First-principles data

Within transition-state theory on r2SCAN+rVV10, the reaction C5H10F3OSi* + H* → C5H11F3OSi at a full inhibitor layer of (dimethylamino)dimethyl(3,3,3-trifluoropropyl)silane (bound by SiMe2(C2H4CF3)(NMe2) + H* → SiC5H10F3* + C2H7N; 1.7 per nm²) on a-HfO<sub>2</sub> with an OH site density of 6.7 sites/nm² (1.19 nm² cell) (remark: this method missed its lab check on layers' densities and losses; one patch of a glass that a learned potential made) is found to have a log10 of the net turnover frequency in s⁻¹ at 150 °C, neglecting competing reactions of -8.5, a log10 of the net turnover frequency in s⁻¹ at 250 °C, neglecting competing reactions of -3.1, a log10 of the net turnover frequency in s⁻¹ at 350 °C, neglecting competing reactions of 0.5 and a log10 of the net turnover frequency in s⁻¹ at 450 °C, neglecting competing reactions of 3.0. The reaction O-H* + CoCp(CO)2 → O-Co(CO)2* + CpH (CoCp(CO)2 = dicarbonyl(cyclopentadienyl)cobalt) at a full inhibitor layer of (dimethylamino)trimethylsilane (bound by SiMe3(NMe2) + H* → SiC3H9* + C2H7N; 2.8 per nm²), less one molecule per cell, on amorphous SiO2 with 4.1 OH per nm² (1.45 nm² cell, gas at 10 Pa) was studied in transition-state theory on HSE06-D3(BJ)//r2SCAN+rVV10 (remark: not checked against measurements; one patch of a glass that a learned potential made; the slab has a lower form; with estimated vibrations), where its log10 of the net turnover frequency in s⁻¹ at 150 °C, neglecting competing reactions equals -22.0, its log10 of the net turnover frequency in s⁻¹ at 250 °C, neglecting competing reactions equals -17.9 and its log10 of the net turnover frequency in s⁻¹ at 350 °C, neglecting competing reactions equals -15.0. Within transition-state theory on rev-vdW-DF2//r2SCAN+rVV10, the reaction C6H11O* + H* → C6H12O at a full inhibitor layer of 3-hexyne (bound by hexyne + H* → C6H11*; 3.1 per nm²) on O-covered TiN(111) (1 ML O in the sites the next N layer would occupy), 1/3 of the O carrying H (1.62 nm² cell) (remark: r2SCAN+rVV10 missed its lab check on layers' densities and losses; the loss may only thin the layer) is found to have a log10 of the net turnover frequency in s⁻¹ at 150 °C, neglecting competing reactions of -7.0, a log10 of the net turnover frequency in s⁻¹ at 250 °C, neglecting competing reactions of -2.3, a log10 of the net turnover frequency in s⁻¹ at 350 °C, neglecting competing reactions of 0.3 and a log10 of the net turnover frequency in s⁻¹ at 450 °C, neglecting competing reactions of 2.1. The reaction Ru(EtCp)2 → C14H17Ru* + H* (by C-H scission; Ru(EtCp)2 = bis(ethylcyclopentadienyl)ruthenium) at a full inhibitor layer of butanethiol (bound by BuSH → C4H9S* + ½ H2; 5.9 per nm²) on bare Cu(100) (1.01 nm² cell, gas at 10 Pa) was studied in transition-state theory on rev-vdW-DF2//r2SCAN+rVV10 (remark: not checked against measurements; a surface atom is drawn up, over an unknown barrier; crowded by its periodic images; from a constrained structure, not a true saddle; its electronic state is in doubt; the final products' energy is unknown; with estimated vibrations), where its log10 of the net turnover frequency in s⁻¹ at 150 °C, neglecting competing reactions equals -44.4, its log10 of the net turnover frequency in s⁻¹ at 250 °C, neglecting competing reactions equals -36.1 and its log10 of the net turnover frequency in s⁻¹ at 350 °C, neglecting competing reactions equals -30.4. The reaction Si(NCO)4 → Si(NCO)3* + NCO* at a full inhibitor layer of (dimethylamino)trimethylsilane (bound by SiMe3(NMe2) → SiC5H14N* + ½ H2; 1.9 per nm²), less one molecule per cell, on clean Ru(0001) surface (1.57 nm² cell, gas at 10 Pa) was studied in transition-state theory on rev-vdW-DF2//r2SCAN+rVV10 (remark: not checked against measurements; an unconfirmed saddle; the product can fall back, so it assumes a further step that takes 1 s; with estimated vibrations), where its log10 of the net turnover frequency in s⁻¹ at 150 °C, neglecting competing reactions equals -12.3, its log10 of the net turnover frequency in s⁻¹ at 250 °C, neglecting competing reactions equals -9.6 and its log10 of the net turnover frequency in s⁻¹ at 350 °C, neglecting competing reactions equals -7.8. Within transition-state theory on optB88-vdW//r2SCAN+rVV10, the reaction [C4H10Si]H* + Hf(NMe2)4 → [C4H10Si]Hf(NMe2)3* + HNMe2 (Hf(NMe2)4 = tetrakis(dimethylamido)hafnium) at a full inhibitor layer of butylsilane (bound by SiH3(nBu) → SiC4H11* + ½ H2; 4.7 per nm²) on clean W(110) surface (1.48 nm² cell, gas at 10 Pa) (remark: not checked against measurements; from a constrained structure, not a true saddle; the final products' energy is unknown; with estimated vibrations) is found to have a log10 of the net turnover frequency in s⁻¹ at 150 °C, neglecting competing reactions of -56.9, a log10 of the net turnover frequency in s⁻¹ at 250 °C, neglecting competing reactions of -47.3 and a log10 of the net turnover frequency in s⁻¹ at 350 °C, neglecting competing reactions of -40.8.